HfWN2 (space group P-6), +2.25% biaxial strain in the (0001) plane by LAK -> computed band-gap energy 0.00 eV
Mn4N (space group P-43m) by LDA (remark: doubtful) -> DOS near EF (about ±0.2 eV) 1.304 states/eV per atom